Simulation summary

HCl-dosed m-ZrO₂(-111), initially clean, at an uptake of 1.5 HCl nm⁻², A = 1.33 nm² per surface cell by r2SCAN+rVV10 (remark: from a provisional projection) -> mean Cl-Zr ICOHP (added Cl bonded to 1 Zr) -3.26 eV, mean Cl-Zr bond order ICOBI (added Cl bonded to 1 Zr) 0.52
gas-phase dissociative electron attachment e⁻ + Ru(allyl)Cl(CO) → RuCl(CO) + allyl⁻ by ωB97M-V//ωB97X-D3(BJ) (remark: not checked against measurements; a ground state's spin is unsure) -> thermochemical threshold energy at 0 K 2.68 eV